| crystal | symmetry | case | theory | remark | result |
|---|---|---|---|---|---|
| diamond cubic Si | Fd-3m | Cd on Si's site, charge 0, spin 1, about C3v symmetry, nucleus: Si with 3 Si at 2.31 to 2.34 Å and 1 Cd at 2.57 Å, with the most spin, mean of 3 alike | HSE | the ground state is unsure | net spin within the atom's Voronoi cell 0.282 electrons; s contribution to the site's PAW-sphere spin magnetisation 0.011 electrons; p contribution to the site's PAW-sphere spin magnetisation 0.111 electrons; atomic d spin population ρd (PAW sphere) 0.002 electrons |
| 4H-silicon carbide | - | silicon–carbon divacancy (Vac_Si–Vac_C), 4H polytype, charge -1, spin 1/2, on the quasi-cubic site of C and the quasi-cubic site of Si, about Cs symmetry, nucleus: Si with 4 C at 1.78 to 1.91 Å, 3.69 Å from the atom with the most spin, mean of 2 alike | DD-PBE0 on HSE06 geometries | - | net spin within the atom's Voronoi cell -0.001 electrons |